DFT results

Q: What does RPBE//rev-vdW-DF2 give for SiH2Cl adsorbed on Si-terminated ZrSi2(021) (axes c < a < b) (remark: the same calculation in rev-vdW-DF2 missed its lab check)?
A: The reaction energy to form it from the gases SiH4, HCl and H2 is -1.25 eV.

Q: What does ωB97X-D3(BJ) give for gaseous MoS2⁻ (quartet, anion of: molybdenum disulfide)?
A: The harmonic normal-mode frequency no. 1 of 3 counted from the lowest is 105 cm-1, the harmonic normal-mode frequency no. 2 of 3 counted from the lowest is 500 cm-1 and the harmonic normal-mode frequency no. 3 of 3 counted from the lowest is 527 cm-1.